DFT (PBEsol) run on GaHfPdRu(100) surface (I-4m2, tetragonal), film thickness 6.3 Å finished: work function φ = 4.28 eV
MS-PBEl run on N6YZr5(010) surface (C2/m, monoclinic), film thickness 14.6 Å finished: work function φ = 2.39 eV
HISS run on Ru4Ni3, (100) film, about 8 Å thick ({221} on the underlying cubic axes) finished: work function φ = 4.63 eV
DFT-LDA run on Ga2OY4(100) surface (I4/mmm, tetragonal), film thickness 4.5 Å (remark: doubtful: the cells may differ in a second way, such as a distortion that only some of them made, so their differences needn't come from the stated change) finished: work function φ = 2.84 eV